Compound; Symmetry; System; Functional; Average nearest-neighbor distance ⟨dNN⟩ [Å]; Smallest first-neighbour distance of tungsten [Å]; Maximum distance from W to its first-shell neighbors [Å]
WMo3Se2Te6; Cm; -1.5% uniaxial strain along [010], other dimensions held; rev-vdW-DF2; 2.635; 2.544; 2.730